| Formula | Space group | Case | Functional | Frequency below which heat is carried (50%) [cm-1] | Frequency below which heat is carried (90%) [cm-1] |
|---|---|---|---|---|---|
| CrBa2O4 | No. 14 | temp. 300 K | r²SCAN+U | 43 | 335 |